DFT results

MoZrN₂ (space group P3̄m1, no. 164) by DFT-PBEsol (remark: doubtful) -> density of states within about 0.2 eV of the Fermi level 0.322 states/eV per atom, mean Fermi velocity 3.482 10⁵ m/s
CoBC (space group P6̄m2, no. 187), at 1.5 gigapascals by SCAN -> density of states within about 0.2 eV of the Fermi level 0.326 states/eV per atom, mean Fermi velocity 3.463 10⁵ m/s, spin polarisation near the Fermi level -74.15 %, largest spin moment on one atom 1.761 μB
SnMoS₂Se₂, nanosheet by DFT-r2SCAN -> density of states within about 0.2 eV of the Fermi level 0.475 states/eV per atom
MoCr3Si4 (space group R3) by DFT-PBE -> density of states within about 0.2 eV of the Fermi level 0.966 states/eV per atom
B2 AlRu, (111)-plane biaxial strain: +1.5% by WC+SOC -> density of states within about 0.2 eV of the Fermi level 0.792 states/eV per atom, mean Fermi velocity 5.448 10⁵ m/s
VSe₂ (space group P3̄m1, no. 164) by PBE+D3(BJ) (remark: not the ground state) -> density of states within about 0.2 eV of the Fermi level 0.630 states/eV per atom, mean Fermi velocity 3.393 10⁵ m/s, spin polarisation near the Fermi level -0.61 %, shear modulus (Hill average) 34.96 GPa, Young's modulus (Hill average) 81.29 GPa, elastic constant C11 132.7 GPa
MoCl (space group R3̄m, no. 166) by r2SCAN+rVV10 -> density of states within about 0.2 eV of the Fermi level 0.896 states/eV per atom, mean Fermi velocity 2.770 10⁵ m/s
BiAu₅ (space group R32, no. 155), uniaxial strain ∥ [11̄00]: +1.6%, transverse dimensions constant by DFT-PBE -> density of states within about 0.2 eV of the Fermi level 0.260 states/eV per atom, energy relative to the unstrained cell 1.390 meV/atom, uniaxial stress, positive in tension 1.377 GPa
CuKH₃ (space group Pm3̄m, no. 221) by DFT-PBEsol (remark: doubtful) -> density of states within about 0.2 eV of the Fermi level 0.141 states/eV per atom
NiPd (space group R3̄m, no. 166), (0001)-plane biaxial strain: +2% by DFT-r2SCAN -> density of states within about 0.2 eV of the Fermi level 0.590 states/eV per atom, mean Fermi velocity 4.894 10⁵ m/s, spin polarisation near the Fermi level -53.87 %, largest spin moment on one atom 0.988 μB
Mo (space group Im-3m) by DFT-PBE -> density of states within about 0.2 eV of the Fermi level 0.630 states/eV per atom, mean Fermi velocity 7.780 10⁵ m/s, shear modulus (Hill average) 119.3 GPa, Young's modulus (Hill average) 310.2 GPa, elastic constant C11 458.7 GPa, elastic constant C12 158.6 GPa; vs lab value: shear modulus 120 GPa (polycrystal, arc-cast), Young's modulus 324 GPa (bcc), C11 441 GPa (single crystal, 293 K), C12 176 GPa (bcc, single crystal, 298 K)
MoN (space group P6₃/mmc, no. 194), (0001)-plane biaxial strain: +1.6% by DFT-PBEsol -> density of states within about 0.2 eV of the Fermi level 0.393 states/eV per atom, energy relative to the unstrained cell 11.12 meV/atom, mean in-plane stress, positive in tension 11.01 GPa
ReNbSe₄ (space group P6̄m2, no. 187) by r2SCAN+rVV10 -> density of states within about 0.2 eV of the Fermi level 0.738 states/eV per atom
zinc-blende BiGa, at 4 gigapascals by DFT (LDA) (remark: doubtful) -> density of states within about 0.2 eV of the Fermi level 0.065 states/eV per atom
NbTi₂HfN₄ (space group P2/m, no. 10), at 16 gigapascals by DFT-PBEsol -> density of states within about 0.2 eV of the Fermi level 0.385 states/eV per atom
Ni₂PdPtSi₄ (space group Pm, no. 6), (100)-plane biaxial strain: -2% by DFT-PBE -> density of states within about 0.2 eV of the Fermi level 0.272 states/eV per atom, mean in-plane stress, positive in tension -5.169 GPa